DFT results

| formula | space group | case | functional | density of states within about 0.4 eV of the Fermi energy [states/eV per atom] |
|---|---|---|---|---|
| Ag1 Ca1 Si2 Zn1 | No. 119 | - | HSE | 0.160 |
| Ag3 Ba2 Mg1 Sn4 | No. 21 | bismuth substitutional on tin (Bi_{Sn}) (site 1 of 3), 1/12 substitution | r2SCAN+SOC | 0.403 |
| Au1 In1 Lu1 | No. 157 | - | optPBE-vdW | 0.345 |
| Pt2CuZn | P4/mmm | - | DFT-LDA | 0.565 |
| gray tin (tin) | - | substitutional nickel (Ni_{Sn}), 1/32 substitution | r²SCAN | 0.265 |
| Fe6 P4 Zr1 | No. 187 | neutral antisite phosphorus on the iron sublattice (P_{Fe}) (11-fold site), periodic cell with 33 atoms | r2SCAN-L | 0.578 |
| WRh5 | P-62m | neutral W-on-Rh antisite (next to 10 Rh and 2 W), 36-atom cell | r²SCAN | 0.941 |
| Ir1 Ti1 V3 Zr1 | No. 160 | - | optB88-vdW | 0.884 |